Task: estimate the r²SCAN+rVV10 result for rubidium scandium protactinium telluride (Rb2Sc2PaTe6) in C2/m.
Answer: magnetic moment 0.09 μB/atom

Task: estimate the r2SCAN meta-GGA result for MnFeIrAl intermetallic in F-43m.
Answer: magnetic moment 0.00 μB/atom

Q: What does r2SCAN meta-GGA give for divanadium trisulfide in P2_1/m?
A: The magnetic moment is 0.00 μB/atom.

Task: estimate the r2SCAN meta-GGA result for GdCl2F in C2/c.
Answer: magnetic moment 0.00 μB/atom

Q: What does r2SCAN meta-GGA give for francium silver fluoride (Fr2AgF6) in I4/mmm?
A: The magnetic moment is 0.00 μB/atom.

Task: estimate the r²SCAN+U result for LiCo2F6 in P42nm.
Answer: magnetic moment 0.00 μB/atom

Q: What does r2SCAN meta-GGA give for Sc2CoPt9 intermetallic in P4/mmm?
A: The magnetic moment is 0.00 μB/atom.

Task: estimate the r2SCAN meta-GGA result for YCoP in P-6m2.
Answer: magnetic moment 0.00 μB/atom